Formula & Symmetry & System & Theory & Remark & Density of states within about 0.4 eV of the Fermi level [states/eV per atom] \\
\hline
TiHfSSe3 & #156 & - & optB88-vdW & - & 0.320 \\
CoSi4 & #152 & neutral point defect v_Co, simulation box of 30 atoms & HISS & doubtful: the average over energy may be far from the value at the Fermi level itself, and can even change the other way & 0.202 \\